First-principles data

With DFT-r2SCAN, we obtain for CaRhN (space group P4/mmm) a cell volume per atom of 16.1 Å³/atom.
Calculations on trigonal CaMgPd2Al2 (space group P-3m1) with PET-OMAD-S (machine-learned potential) yield a cell volume per atom of 19.0 Å³/atom.
With DFT (LDA), we obtain for trigonal Hg4SSeTe2 (space group P3m1) a cell volume per atom of 29.7 Å³/atom.
Calculations on orthorhombic La4Zn4Ge2InSn (space group Imm2) with MACE-MPA-0 (machine-learned potential) yield a cell volume per atom of 25.0 Å³/atom.